{"compound": "TiSbTe", "space_group": "Immm", "system": "(100) surface, 11.1 Å film", "method": "PET-MAD-S 1.6 (machine-learned potential)", "surface energy σ [J m-2]": 0.97}
{"compound": "(0001) Ni9Ti2Zr surface", "space_group": "R-3m", "system": "d_slab = 6.2 Å", "method": "hybrid DFT (HSE06)", "remark": "doubtful: it includes the strain energy of another functional's geometry", "surface energy σ [J m-2]": 2.38}